Simulation summary

At the r²SCAN level, CaFe4Al8 in No. 139 shows a net magnetization of 0.48 T and a degree of spin polarisation at the Fermi energy of -34 %.
According to r2SCAN+U, CrTiF6 in No. 12 has a principal component of the electric field gradient at the chromium site of -1.00 ×10²¹ V/m², a ηQ(Cr) of 0.12, a Cr quadrupolar coupling magnitude of 3.64 MHz, a highest NQR transition frequency for Cr of 1.82 MHz, a principal component of the electric field gradient at the titanium site of 8.74 ×10²¹ V/m² and a ηQ(Ti) of 0.13.
At the HSE level, C4H10Hg2O6P2 in No. 14 shows a theoretical band gap of 4.52 eV.
At the HSE level, Cs3Pu2Br9 in No. 164 shows a theoretical min. direct gap of 3.36 eV.